compound; symmetry; system; functional; remark; result
Mo3W2V3 (010); Immm, #71; 8.7 Å thick film; DFT-HSE06; -; vacuum work function 4.72 eV
SnK2Br4; C2/m, #12; -; DFT-HSE06; -; formation energy from the elements -1.45 eV per atom
ordered Zr2.5Ti0.5Ir; P-4m2, #115; -; DFT-r2SCAN; -; formation energy from the elements -0.48 eV per atom
HgAg2SiS4; I-42m, #121; -; HLE17; -; computed VBM–CBM gap 1.31 eV
In3Ag7; P-1, #2; neutral V(Ag) defect (site 4 of 4), cell size N_atoms = 30; DFT-r2SCAN; -; DOS near EF (about ±0.4 eV) 0.287 states/eV per atom
Co3Ta2Si (10-10); P6_3/mmc, #194; 12.5 Å thick film; DFT-HSE06; -; DOS near EF (about ±0.2 eV) 0.640 states/eV per atom
Pb7Se2Te5; P-1; Bi substituting for Pb (site 1 of 4), 1 in 14; DFT-HSE06; -; "computed width of the largest electronic gap close to EF 0.849 eV; computed HOMO-LUMO gap 0.000 eV"
NiYb2BaO5 (100); Immm, #71; 5.5 Å thick film; DFT-r2SCAN; doubtful: the cell isn't fully relaxed; EA 3.86 eV